Cs2PoAt6 in Fm-3m, cubic, tellurium dopant on a polonium site (TePo), site fraction 1/4 by DFT-HSE06 → substitution energy 0.6 eV
(1 1 0)-oriented Sc2CuS surface in Cmcm, orthorhombic, 10.5 Å thick film by HSEsol → density of states within about 0.2 eV of the Fermi energy 0.483 states/eV per atom
CuIn4 in P4/nbm by DFT-HSE06 → theoretical electronic band gap 0.0 eV
(0 1 0)-oriented ordered Cd0.8Zn0.2Se0.4Te0.6 surface in Imm2, orthorhombic, 6.6 Å thick film by DFT-PBEsol → theoretical electronic band gap 1.3 eV
PtPd3Al3Ge in R3, rhombohedral, neutral platinum vacancy (VPt), 32-atom host supercell by DFT-r2SCAN → mean radial shift ⟨Δr⟩ of the defect's first neighbours (negative if inward) -0.052 Å, largest atomic shift in the host crystal 0.172 Å
SrSbS2I in P2_1/m, monoclinic by DFT-PBEsol → electron band mass 0.33 m₀
C15 TiCo2 in Fd-3m, Al substituting for Co, 1 in 16 by DFT-r2SCAN → substitution energy -0.9 eV
CoNi4 in I4/m, tetragonal by MACE-MPA-0 (machine-learned potential) → formation enthalpy 0.0 eV per atom
SrCa2YSe4 in P2/m, neutral Ca-on-Se antisite (next to 3 Ca, 2 Sr and 1 Y), 32-atom cell by DFT-PBEsol → density of states within about 0.4 eV of the Fermi energy 0.399 states/eV per atom
Yb3InC in Pm-3m, Sn substituting for In, 1 in 8 by DFT-r2SCAN → substitution energy -1.0 eV
TiSiO4 in P6_3mc, hexagonal by DFT (LDA) (remark: doubtful) → mh* (harmonic average over directions) 1.743 m₀
CaY8 in I4/mmm, tetragonal by PET-MAD-S 1.6 (machine-learned potential) → atomic volume 34 Å^3/atom